compound, space group, case, theory, remark, substitution energy [eV]
tetragonal FeGa3, "P42/mnm, #136", "indium atom occupying a gallium lattice site (InGa) (3-fold site), 1/24 substitution", vdW-DF3-opt2, doubtful: it includes the strain energy of another functional's geometry, 0.6